Calculated properties

1. Mg₆AlGe in P4/mmm: PET-OMat-S (machine-learned potential) compression modulus 41 GPa
2. wurtzite zinc monoxide: PBEsol+U lowest Γ-point phonon frequency excluding acoustic modes (imaginary reported as negative) 98.42 cm^-1